1. Ge dangling bond (backed by two Si and one Ge) with B in place of the Ge near the interface of SiO2 on relaxed Si0.5Ge0.5(001), distance from interface 1 into the Si₀.₅Ge₀.₅: 0.9 Å: hybrid DFT (HSE06) (remark: one site in one model; this method missed its lab check) 11B isotropic hyperfine interaction at the main spin-bearing atom, charge state -1 64.1 MHz